First-principles data

At the r2SCAN level, the (210) surface of TaCoSi (Pnma) (ending in Si over Ta) shows a displacement of surface silicon atoms away from the middle of the slab of 0.07 angstrom. At the r2SCAN level, the (011) surface of Rh6Zn5Si (Immm) (ending in half a plane of Zn over Rh, Zn and Rh) shows an average surface stress (fxx + fyy)/2 (positive in tension) of 1.3 N/m.